Simulation summary

Formula & Symmetry & Functional & Result \\
\hline
ErPdZn & P-62m & DFT-r2SCAN & R(450 nm) 47 %; R(550 nm) 50 %; R(633 nm) 63 %; R(650 nm) 63 % \\
C17H19IN2O & P-1, #2 & DFT-HSE06 & theoretical lowest direct bandgap 3.02 eV; bandgap calculated with spin–orbit coupling (SOC) 2.99 eV; theoretical smallest direct gap including spin–orbit coupling (SOC) 3.02 eV \\